Simulation summary

According to optB88-vdW//rev-vdW-DF2, CH2OH* on Ir(211) at an acac precoverage of 1.6 nm⁻² (1.82 nm² cell, acac: acetylacetonate) (remark: the same calculation in rev-vdW-DF2 missed its lab check on clean surfaces; an adsorbed state may be short-lived; the layer has a lower arrangement that the search missed; the search may have missed a lower arrangement of the layer; the clean surface's cell may differ in width) has a ΔE_ads relative to the clean surface (positive = weaker adsorption) of 0.03 eV.
At the optB88-vdW//rev-vdW-DF2 level, Al(CH3CH(CH2)CH3)3 adsorbed on Al-terminated RuAl(100) precovered with 6.2 CO per nm² (1.61 nm² cell) (remark: the same calculation in rev-vdW-DF2 missed its lab check on clean surfaces; the layer rearranges into a higher form than its reference, and a lower one may exist; an adsorbed state may be short-lived; it binds differently on the clean surface) shows a ΔE_ads relative to the clean surface (positive = weaker adsorption) of -0.11 eV.
At the rev-vdW-DF2 level, Ti(CH3)Cl3 adsorbed on Al-terminated γ-TiAl(110) precovered with 6.6 C2H5 per nm² (1.37 nm² cell) (remark: this method missed its lab check on clean surfaces; the surface itself rearranges; an adsorbed state may be short-lived; may include a further rebuilding of the surface; it binds differently on the clean surface) shows a ΔE_ads relative to the clean surface (positive = weaker adsorption) of 1.89 eV.
At the optB88-vdW//rev-vdW-DF2 level, the SiH3N(CH3)2 adsorbate on a CoSi(100) slab with Co/Si termination and 1.9 preadsorbed C5H5 per nm² (1.56 nm² surface supercell) (remark: the same calculation in rev-vdW-DF2 missed its lab check on clean surfaces; it may split as it lands; an adsorbed state may be short-lived; the clean surface's cell may differ in width) shows a ΔE_ads relative to the clean surface (positive = weaker adsorption) of 0.14 eV.
At the rev-vdW-DF2 level, SiH3N(CH3)2 on Si-terminated tetragonal WSi2(112) with 6.4 preadsorbed Br atoms per nm² (1.24 nm² surface supercell) (remark: this method missed its lab check on clean surfaces; the surface itself rearranges; the layer has a lower arrangement that the search missed; it binds differently on the clean surface) shows a ΔE_ads relative to the clean surface (positive = weaker adsorption) of 0.89 eV.
According to RPBE//rev-vdW-DF2, H2O on Mo(110) in the presence of preadsorbed EtCp (2.3 ligands/nm²) (1.75 nm² surface supercell) (remark: the same calculation in rev-vdW-DF2 missed its lab check on clean surfaces; the clean surface's cell may differ in width) has a ΔE_ads relative to the clean surface (positive = weaker adsorption) of 0.68 eV.
According to optB88-vdW//rev-vdW-DF2, SiH3SiHSiH3 adsorbed on Si-terminated IrSi(011) (axes b < a < c) precovered with 2.5 CH2CHCH2 per nm² (1.57 nm² surface supercell) (remark: the same calculation in rev-vdW-DF2 missed its lab check on clean surfaces; the layer rearranges into a higher form than its reference, and a lower one may exist; an adsorbate has partly split; an adsorbed state may be short-lived) has a ΔE_ads relative to the clean surface (positive = weaker adsorption) of 0.91 eV.
According to optB88-vdW//rev-vdW-DF2, Ru(PhEt)(chd) adsorbed on Ru(10-15) precovered with 5.9 CO per nm² (1.69 nm² cell, PhEt: ethylbenzene, chd: 1,3-cyclohexadiene) (remark: the same calculation in rev-vdW-DF2 missed its lab check on clean surfaces; a bond is so stretched that an adsorbate may be little more than its pieces; an adsorbate's ring lies on the surface, and has nearly left its metal; an adsorbed state may be short-lived) has a ΔE_ads relative to the clean surface (positive = weaker adsorption) of 1.12 eV.
According to RPBE//rev-vdW-DF2, Nb(CH3)3Cl2 adsorbed on Si-terminated NbSi2(10-12) precovered with 6.5 CH3 per nm² (1.53 nm² cell) (remark: the same calculation in rev-vdW-DF2 missed its lab check on clean surfaces; the surface itself rearranges; may include a further rebuilding of the surface; it binds differently on the clean surface) has a ΔE_ads relative to the clean surface (positive = weaker adsorption) of -0.15 eV.
At the optB88-vdW//rev-vdW-DF2 level, AlCl3 adsorbed on Al-terminated θ-CuAl2(001) precovered with 2.2 hfac per nm² (1.83 nm² cell, hfac: hexafluoroacetylacetonate) (remark: the same calculation in rev-vdW-DF2 missed its lab check on clean surfaces; the layer rearranges into a lower form than its reference; the search may have missed a lower arrangement of the layer; the clean surface's cell may differ in width) shows a ΔE_ads relative to the clean surface (positive = weaker adsorption) of 0.54 eV.
At the rev-vdW-DF2 level, the SiH3N(CH3)2/NiSi(111) adsorption system (Ni/Si-terminated, 3.5 N(CH3)2/nm² preadsorbed) (1.16 nm² surface supercell) (remark: this method missed its lab check on clean surfaces; an adsorbed state may be short-lived; it may split as it lands; it binds differently on the clean surface) shows a ΔE_ads relative to the clean surface (positive = weaker adsorption) of 0.85 eV.
According to RPBE//rev-vdW-DF2, atomic I adsorbed on Si-terminated CoSi2(111) precovered with 2.7 Me-amd per nm² (1.49 nm² cell, Me-amd: N,N'-dimethylacetamidinate) (remark: the same calculation in rev-vdW-DF2 missed its lab check on clean surfaces; the layer rearranges into a lower form than its reference; the layer has a lower arrangement that the search missed; the clean surface's cell may differ in width) has a ΔE_ads relative to the clean surface (positive = weaker adsorption) of 0.07 eV.
At the rev-vdW-DF2 level, BH3 adsorbed on Rh(111) precovered with 2.5 Me-amd per nm² (1.57 nm² cell, Me-amd: N,N'-dimethylacetamidinate) (remark: this method missed its lab check on clean surfaces; the clean surface's cell may differ in width) shows a ΔE_ads relative to the clean surface (positive = weaker adsorption) of 0.02 eV.
According to RPBE//rev-vdW-DF2, SiH3N(CH3)2 on NiSi2(111) with Si termination and an Ni precoverage of 15.6 per nm² (1.15 nm² surface supercell) (remark: the same calculation in rev-vdW-DF2 missed its lab check on clean surfaces; it binds differently on the clean surface) has a ΔE_ads relative to the clean surface (positive = weaker adsorption) of -1.23 eV.
According to r²SCAN+rVV10//rev-vdW-DF2, Si3H8 on TaSi2(10-12) with Si termination and an F precoverage of 15.7 per nm² (1.53 nm² surface supercell) (remark: the same calculation in rev-vdW-DF2 missed its lab check on clean surfaces; the surface itself rearranges; the layer rearranges into a lower form than its reference; an adsorbed state may be short-lived; it may split as it lands; the layer has a lower arrangement that the search missed; the search may have missed a lower arrangement of the layer; may include a further rebuilding of the surface; the clean surface was searched harder than the layer; it binds differently on the clean surface) has a ΔE_ads relative to the clean surface (positive = weaker adsorption) of 0.69 eV.
At the optB88-vdW//rev-vdW-DF2 level, SiH3Cl adsorbed at 13.4 Si nm⁻² precoverage on the Ni-terminated δ-Ni2Si(100) surface (axes b<a<c) (1.05 nm² surface supercell) (remark: the same calculation in rev-vdW-DF2 missed its lab check on clean surfaces; it may split as it lands; it binds differently on the clean surface) shows a ΔE_ads relative to the clean surface (positive = weaker adsorption) of 1.24 eV.